First-principles data

Ba₃Ag₄Sn₂ intermetallic (C2/m), (010)-oriented surface, 9.6 Å film
functional: HISS
calculated band gap: 0.00 eV

Sn2PbCd2S5 (C2/m)
functional: LC-ωPBE
calculated band gap: 4.80 eV

NdTlSe₂ (neodymium thallium selenide) (R3̄m)
functional: DFT-r2SCAN
remark: not the ground state
calculated band gap: 0.56 eV

chalcopyrite LiAlTe₂, (110)-oriented surface, 15.7 Å film
functional: LAK
calculated band gap: 2.60 eV

ZrSn₃O₈ (zirconium tin oxide) (Immm)
functional: DFT-PBEsol
calculated band gap: 1.70 eV

CoNi₃Cu₂ intermetallic (P4mm), (110)-oriented surface, 3.5 Å film
functional: GAM
calculated band gap: 0.00 eV

Ti₃TaRu₄ intermetallic (P4/mmm)
functional: DFT-r2SCAN
calculated band gap: 0.00 eV

Y₂ScZr₃N₆ (yttrium scandium zirconium nitride) (C2/m), (010)-oriented surface, 4.9 Å film
functional: HISS+SOC
calculated band gap: 0.00 eV

Sr₂AgZn intermetallic (P4/mmm), (110)-oriented surface, 5.4 Å film
functional: HSE12
calculated band gap: 0.00 eV

K₄Cd₂PbSn intermetallic (Amm2)
functional: HSE12s
calculated band gap: 0.20 eV

YCo2BGe (I4mm)
functional: DFT-PBEsol
calculated band gap: 0.00 eV

ordered PtS₁.₂₅Te₀.₇₅ (Pm), atomically thin sheet, 2 layers
functional: TASK
calculated band gap: 0.00 eV

Sr₂SnS₃ (strontium tin sulfide) (C2/c)
functional: DFT-PBEsol
calculated band gap: 1.77 eV

MgZr₂Au₃ intermetallic, slab cut parallel to the (101) plane, about 12 Å thick ({301} on the underlying tetragonal axes), with Cu for the outermost Au
functional: optPBE-vdW
calculated band gap: 0.00 eV

ZrSnTe₄ (zirconium tin telluride) (P2/m), atomically thin sheet, 1 layer
functional: r2SCAN+D3(BJ)
calculated band gap: 0.00 eV

MgNi2Al (P4/mmm), (110) surface, 4.1 Å film
functional: DFT-HSE06
calculated band gap: 0.00 eV